ordered GaP0.5Sb0.5 [P-4m2, no. 115], (001) in-plane biaxial strain of +1.5%, no out-of-plane cell relaxation by PET-MAD-S 1.6 (machine-learned potential) -> energy relative to the unstrained cell 4.584 meV/atom, mean in-plane stress, positive in tension 1.949 GPa
ordered Si0.5Ge0.5C [P-6m2, no. 187], ε_biax = -2.25% in the (10-10) plane by rev-vdW-DF2 -> energy relative to the unstrained cell 11.16 meV/atom, mean in-plane stress, positive in tension -5.372 GPa
HfSe2 [P2_1/c, no. 14], (100) in-plane biaxial strain of +2%, no out-of-plane cell relaxation by r2SCAN -> energy relative to the unstrained cell 10.21 meV/atom, mean in-plane stress, positive in tension 3.383 GPa
Na2BiSbO6 [R3, no. 146], ε_biax = +1% in the (0001) plane by PBE -> energy relative to the unstrained cell 1.819 meV/atom, mean in-plane stress, positive in tension 2.237 GPa
CuSn4 [Ccce, no. 68], (001) in-plane biaxial strain of +2%, no out-of-plane cell relaxation by LDA -> energy relative to the unstrained cell 8.433 meV/atom, mean in-plane stress, positive in tension 2.804 GPa
In3Ga3S2Se4 [Cm, no. 8], -3% strain applied along the [100] axis by LDA -> energy relative to the unstrained cell 2.596 meV/atom, uniaxial stress, positive in tension -1.190 GPa
cubic SrTiO3 [Pm-3m], +1% uniaxial strain along [110] by PET-OMat-S+D3(BJ) (machine-learned potential) -> energy relative to the unstrained cell 1.036 meV/atom, uniaxial stress, positive in tension 2.741 GPa
6H-BaTiO3, ε_biax = -3% in the (0001) plane by PBE (remark: doubtful) -> energy relative to the unstrained cell 24.56 meV/atom